We ran DFT (PBEsol) on Ba4AgIn [P4/mmm, tetragonal] and found that its E_form is -0.23 eV per atom.